According to transition-state theory on optB88-vdW//r2SCAN+rVV10, the reaction SiH3(NiPr2) → SiH2(NiPr2)* + H* (SiH3(NiPr2) = (diisopropylamino)silane) at a full inhibitor layer of butanethiol (bound by BuSH → C4H9S* + ½ H2; 5.9 per nm²) on Mo (110), bare (1.54 nm² surface unit cell, gas-phase pressure of 10 Pa) (remark: not checked against measurements; from a constrained structure, not a true saddle; the inhibitors move aside, over an unknown barrier; the top may be a constrained point on the way into the layer; with estimated vibrations) has a Arrhenius activation energy of the reaction from the adsorbed state (250 °C) of 3.68 eV, a log10 of the rate constant of the reaction from the adsorbed state in s⁻¹ (250 °C) of -23.3 and a log10 of the reaction probability per collision (250 °C) of -36.7.